First-principles data

Calculations on Sr$_{3}$CoC$_{3}$P$_{2}$N (space group Pm) with DFT-r2SCAN yield an alloy formation enthalpy from the P63/m parent compounds Sr$_{3}$CoC$_{3}$N$_{3}$ and Sr$_{3}$CoC$_{3}$P$_{3}$ of 10.23 meV atom⁻¹. With DFT-r2SCAN, we obtain for a Li atom occupying a Fe lattice site (Li$_{\mathrm{Fe}}$) (site 2 of 4) in Fe$_{13}$Ge$_{3}$ (iron germanide) (space group Pm$\bar{3}$m) (substitution level 1/26) a substitutional energy of 1.36 eV.